Computed values

We ran r²SCAN on CaNiGa$_{3}$ (Cmcm) and found that its volume-normalised absorption cross-section of a small spherical particle in water over 400–700 nm is 16 μm²/μm³ and its volume-normalised absorption cross-section of a small spherical particle in water over 700–1350 nm is 4.9 μm²/μm³.

When YZr$_{2}$Cu$_{6}$ (P6/mmm) is calculated with r²SCAN, the average interband contribution to Im(ε) in the 800–2500 nm range is 52.

When TiTa$_{2}$Ir$_{3}$ (Cmmm) is calculated with r²SCAN, the real relative permittivity (n² − k²) at 633 nm is 14 and the imaginary permittivity ε″ at 633 nm is 19.

When BaSrPdIn (R3m) is calculated with r2SCAN+rVV10, the real relative permittivity (n² − k²) at 633 nm is -5.9 and the imaginary permittivity ε″ at 633 nm is 7.3.